According to RPBE//r2SCAN+rVV10, the etch step (*O)2TiF2 + HF(g) → (*O)TiF3 + *OH (HF breaking the Ti-O back bond; once the site has reacted with 1 HF; Ti in place of the reacting Si atom; the site also has a dative bond to *OH) on OH-terminated SiO2(101) (α-cristobalite, single silanols, 4.9 OH nm⁻²) (A_cell = 1.63 nm²) (remark: not checked against measurements; other bonds change too) has a reaction energy (from the separated reactants to the product, at the best site found) of -0.23 eV.
According to HSE06, an O2_i molecule in a-In-Ga-Zn-O at an In:Ga:Zn atomic ratio of 4:1:1 (εF at the CBM, chemical potential taken from O2 gas) (remark: a learned potential made the glass; not checked against measurements, and a related check on crystals missed; without dispersion) has a standard deviation over sites beside voids of the formation energy (charge 0) of 0.31 eV, a standard deviation over sites beside voids of the formation energy (charge -1) of 0.35 eV and a standard deviation over sites beside voids of the formation energy (charge -2) of 0.30 eV.
At the r2SCAN ΔSCF on r2SCAN+rVV10 geometries level, an I atom (in HfI3; bonded to Hf, and to Al of the surface; one of 3 alike) of reacted HfI4 (split into HfI3 (on Al and O) and I (on Al)) on bare (0001) surface of α-Al2O3 (adsorbate coverage of 0.73 per nm²) (remark: not checked against measurements; other products may be lower) shows a core-level I 3d5/2 binding-energy shift (relative to I bonded to Hf in gaseous HfI4) of -0.63 eV, an initial-state part of the I 3d5/2 shift (relative to I bonded to Hf in gaseous HfI4) of 0.06 eV and a final-state (screening) part of the I 3d5/2 shift (relative to I bonded to Hf in gaseous HfI4) of -0.69 eV.
According to LDA, wz-GaN with a cation-site Yb concentration of 16.7% (zero stress, one Ga40Yb8N48 special quasirandom structure (SQS)) (remark: not checked against measurements) has an electromechanical coupling kt² of 5.4 %.
At the RPBE//rev-vdW-DF2 level, *CH2CH + *O → *C2H2 + *OH on W(110) (remark: not checked against measurements) shows a reaction energy (each species adsorbed separately) of -0.03 eV.
At the harmonic transition-state theory on r2SCAN+rVV10//rev-vdW-DF2 level, the reaction Pt(MeCp)(CH3)3* → Pt(cyclo[C(CH2)CHCHCHCH])(CH3)3* + H* on Si-terminated PtSi(011) (axes b < a < c) (remark: the same calculation in rev-vdW-DF2 missed its lab check on barriers) shows a log10 of the forward rate constant in s⁻¹ (200 °C) of 5.6, a log10 of the forward rate constant in s⁻¹ (300 °C) of 6.8, a log10 of the forward rate constant in s⁻¹ (400 °C) of 7.7 and a log10 of the reaction probability per collision from the gas (300 °C) of -0.9.
According to PBEsol, F at the coincidence interface of Mo(110) with Ru(0001) (one solute atom per 1.05 nm², matched at 15:16 surface cells, rotated by 24.7°, Ru strained by 3% and 0.9%) (remark: the same calculation in r2SCAN missed its lab check; an idealized interface, with no sites tried inside the Ru) has a Rice-Wang change in the work of separation per solute atom (negative if embrittling) (solute on the Mo fracture surface) of -3.90 eV.
According to r2SCAN-D4//ωB97X-D3(BJ), the gas-phase dissociative ionization e⁻ + AlH(NEt2) → AlH + NEt2⁺ (rearranged) + 2 e⁻ (remark: not checked against measurements) has a thermochemical threshold energy at 0 K of 7.83 eV.
At the r2SCAN on r2SCAN+rVV10 geometries level, a surface Al atom (bonded to 6 Ni and 2 Al, and to C and Al of the adsorbate; 0.3 Å above the adsorbate-free surface's top heavy atom) beside intact adsorbed AlEt3 on NiAl(110) (clean surface) (adsorbate coverage of 1.08 per nm²) shows a Bader charge of Al (ground state) of 1.76 e and a Bader charge of Al (with the core hole, counting its charge) of 0.24 e.
At the ωB97X-D3(BJ) level, gaseous BH2(SiH3)⁺ (doublet, cation of: (silyl)borane) shows a zero-point energy of 1.194 eV, a lowest harmonic wavenumber of 75 cm-1 and a highest harmonic wavenumber of 2830 cm-1.
At the PBE0-D3(BJ)//ωB97X-D3(BJ) level, the gas-phase oxidative addition MoCp2 + CH4 → MoH(CH3)Cp2 (remark: the same calculation in ωB97M-V missed its lab check on activation energies) shows an activation enthalpy at 298 K (from separated reactants, triplet path) of 158.4 kJ/mol.
According to PBEsol (partly with r2SCAN force constants) + T-matrix and Boltzmann transport, a substitutional P impurity at the N site (P_N) in aluminum nitride (1 × 10²⁰ neutral defects per cubic centimeter) (remark: the same calculation in r2SCAN missed its lab check) has a mean phonon-defect scattering rate from the mass change alone (2 THz) of 0.054 ns⁻¹, a mean phonon-defect scattering rate from the mass change alone (3 THz) of 0.30 ns⁻¹, a mean phonon-defect scattering rate from the mass change alone (4 THz) of 1.1 ns⁻¹, a mean phonon-defect scattering rate from the mass change alone (6 THz) of 9.8 ns⁻¹, a mean phonon-defect scattering rate from the mass change alone (8 THz) of 17 ns⁻¹ and a mean phonon-defect scattering rate from the mass change alone (12 THz) of 13 ns⁻¹.